First-principles data

| crystal | symmetry | system | theory | remark | result |
|---|---|---|---|---|---|
| wurtzite ZnO with Ti on 4.17% of the cation sites and compensating vacancies on 4.17% of the cation sites | - | stress-free, one quasi-random Zn44Ti2O48 cell | LDA | not checked against measurements | static permittivity perpendicular to c (at fixed strain) 9.26; static permittivity along c (at fixed strain) 10.65 |
| amorphous SiO2 surface with an OH density of 4.1 nm⁻² | - | reaction [C6H4N3]* + Ru(tmm)(CO)3 → [C6H4N3]Ru(tmm)(CO)2* + CO (Ru(tmm)(CO)3 = tricarbonyl(trimethylenemethane)ruthenium) at a full inhibitor layer of benzotriazole (bound by benzotriazole + OH* → C6H4N3* + H2O; 2.1 per nm²), 10 Pa gas pressure, 1.45 nm² cell | transition-state theory on r2SCAN+rVV10 | not checked against measurements; from a constrained structure, not a true saddle; one patch of a glass that a learned potential made; the slab has a lower form; the true top may be higher; with estimated vibrations | Arrhenius activation energy of the reaction from the adsorbed state (250 °C) 1.06 eV; log10 of the prefactor of the reaction from the adsorbed state in s⁻¹ (250 °C) 11.9; log10 of the rate constant of the reaction from the adsorbed state in s⁻¹ (250 °C) 1.7; log10 of the reaction probability per collision (250 °C) -9.4 |
| Ta | Im-3m | free-standing 3.98 nm thick (110) film, 17 atomic layers | r2SCAN | - | relaxed interlayer spacing (layers 1 and 2 from the top) 2.231 Å; relaxed interlayer spacing (layers 2 and 3 from the top) 2.340 Å; relaxed interlayer spacing (layers 3 and 4 from the top) 2.338 Å |
| θ-CuAl2(001) slab with Al termination and a CO adsorbate layer | - | periodic surface cell of 1.46 square nanometres | rev-vdW-DF2 | the surface itself rearranges | work function (5.5 per nm²) 4.87 eV; mean Bader charge per adsorbate (5.5 per nm²) -2.51 e; work function (17.1 per nm²) 5.55 eV; mean Bader charge per adsorbate (17.1 per nm²) -1.47 e |